Calculated properties

* epsilon-SnCu3 in Pmmn, +4.5% [010]/[100] shear strain: GGA-PBEsol calculated band gap 0.00 eV; vs measured: unstrained SnCu3 (phase not stated): band gap 0 eV (a metal, no gap)
* Al3In2MgY3La3 in Imm2: r2SCAN+SOC volume 27.2 Å³ per atom
* Bi2Si2O7 in C2/m, P = 12 GPa: r2SCAN+D3(BJ) lowest optical phonon at the zone centre (negative if imaginary) 71.93 cm⁻¹, mean electronic relative permittivity 4.245, long-wavelength refractive index (mean over directions) 2.060
* MoNbAl6 in Cmmm: r2SCAN-L volume 15.2 Å³ per atom
* GaTlMg2Li2O6 in C2, +1.5% biaxial strain in (001), no Poisson relaxation: r²SCAN energy relative to the unstrained cell 4.448 meV/atom, mean in-plane stress, positive in tension 4.637 GPa
* Mg2GeSiP4 in I-4: HSE06 calculated smallest direct gap 2.102 eV
* SnAl2Se in I-42d, +3% biaxial strain in (110), no Poisson relaxation: GGA-PBEsol lowest optical phonon at the zone centre (negative if imaginary) 66.46 cm⁻¹
* Pd8Al in I4/mmm: PET-MAD-S 1.6 (machine-learned potential) lowest optical phonon at the zone centre (negative if imaginary) 104.3 cm⁻¹